We ran TASK on r2SCAN geometries on GaAs (F-43m) at 6.25% Zr occupancy of the Ga site (1.4×10²¹ Zr atoms per cm³) (neutral dopants on a regular lattice, r2SCAN cell of the dopant-free crystal, SOC off) (remark: not checked against measurements) and found that its calculated Zr d in-gap level position (majority spin, mean) relative to the valence band maximum is 1.51 eV, its calculated lower edge of the majority-spin in-gap Zr d band relative to the VBM is 1.32 eV, its calculated upper edge of the majority-spin Zr d in-gap level relative to the VBM is 1.65 eV, its occupation of the majority-spin Zr d level in the band gap is 49 % and its share on Zr of the majority-spin Zr d level in the gap is 70 %.